Computed values

With rev-vdW-DF2, we obtain for YGe$_{2}$SbTe$_{5}$ in P3m1 (under biaxial strain of +0.75% in the (0001) plane) a lattice strain Δd/d$_{0}$ of the (0001) planes of -0.593 %.
Calculations on Nb$_{4}$Ta$_{2}$CN$_{2}$ in C2 (+1% uniaxial deformation along [001], cell otherwise fixed) with DFT (r2SCAN) yield a density of states within about 0.2 eV of the Fermi energy of 0.308 states/eV per atom, a ΔE vs. the undeformed cell of 1.908 meV atom⁻¹ and a uniaxial stress (+ tensile, − compressive) of 4.636 GPa.